| compound | space group | case | observed | method | remark | result |
|---|---|---|---|---|---|---|
| C5H3I2N | Fmm2 | at 3 GPa | - | HSE06+BSE | - | binding energy of the lowest Q = 0 exciton 0.780 eV; lowest bright exciton energy 3.364 eV; refractive index at 589 nm including excitonic effects 2.319 |
| LiScHf2O6 | R3 | - | - | G0W0+BSE | - | binding energy of the lowest Q = 0 exciton 0.878 eV; lowest bright exciton energy 6.020 eV; refractive index at 589 nm including excitonic effects 2.083 |
| FrKLuAgCl6 | F-43m, No. 216 | - | - | HSE06+BSE | doubtful | binding energy of the lowest Q = 0 exciton 1.883 eV |
| CaCdNb4O12 | C2/m, No. 12 | [010] axis strained uniaxially by -1.5% | - | HSE06+BSE | - | binding energy of the lowest Q = 0 exciton 0.525 eV; lowest bright exciton energy 4.398 eV; refractive index at 589 nm including excitonic effects 2.308 |
| C5N4 | R3c, No. 161 | shear strain of +2.25% between the [1-100] and [11-20] directions | - | HSE06+BSE | - | binding energy of the lowest Q = 0 exciton 3.277 eV; lowest bright exciton energy 5.415 eV; refractive index at 589 nm including excitonic effects 1.665 |
| CrF6 | R-3 | at 6 GPa | - | HSE06+BSE | - | binding energy of the lowest Q = 0 exciton 1.972 eV; lowest bright exciton energy 2.419 eV |
| Ge3AsO4F3 | R3, No. 146 | - | - | HSE06+BSE | - | binding energy of the lowest Q = 0 exciton 1.010 eV; lowest bright exciton energy 4.316 eV; refractive index at 589 nm including excitonic effects 2.015 |
| GeH3Br | Cmc21, No. 36 | - | - | HSE06+BSE | - | binding energy of the lowest Q = 0 exciton 1.668 eV; lowest bright exciton energy 3.846 eV; refractive index at 589 nm including excitonic effects 1.896 |
| CB4Cl6O | R3m, No. 160 | - | - | HSE06+BSE | - | binding energy of the lowest Q = 0 exciton 2.661 eV; lowest bright exciton energy 3.434 eV; refractive index at 589 nm including excitonic effects 1.799 |
| C10H6Al2F4N4 | C2/m, No. 12 | at the lattice parameters of C10H6Ga2F4N4 | - | HSE06+BSE | - | binding energy of the lowest Q = 0 exciton 1.692 eV; lowest bright exciton energy 3.444 eV; refractive index at 589 nm including excitonic effects 1.727 |
| r-BN | - | 3 GPa | BN (hexagonal, P63/mmc) at ambient pressure: exciton binding energy 0.13 eV; BN (phase not stated) at ambient pressure: refractive index 2.1 (long-wavelength electronic limit) | HSE06+BSE | - | binding energy of the lowest Q = 0 exciton 0.766 eV; lowest bright exciton energy 5.290 eV; refractive index at 589 nm including excitonic effects 2.240 |
| KLi2LaI6 | R3 | - | - | HSE06+BSE | doubtful | binding energy of the lowest Q = 0 exciton 1.148 eV; lowest bright exciton energy 3.796 eV; refractive index at 589 nm including excitonic effects 2.116 |
| C7H4BrNS | P21 | at 1.5 GPa | - | G0W0+BSE | - | binding energy of the lowest Q = 0 exciton 0.678 eV; lowest bright exciton energy 3.459 eV; refractive index at 589 nm including excitonic effects 2.012 |
| S | C2/c, No. 15 | shear strain of +4.5% between the [010] and [001] directions | - | HSE06+BSE | - | binding energy of the lowest Q = 0 exciton 0.670 eV; lowest bright exciton energy 2.467 eV |
| YScSe2O6F2 | Pm | -0.8% biaxial strain in the (010) plane | - | HSE06+BSE | - | binding energy of the lowest Q = 0 exciton 1.171 eV; lowest bright exciton energy 3.995 eV; refractive index at 589 nm including excitonic effects 1.920 |
| Sr2YSbO6 | P21/c, No. 14 | 8 GPa | - | HSE06+BSE | - | binding energy of the lowest Q = 0 exciton 0.982 eV; refractive index at 589 nm including excitonic effects 1.938 |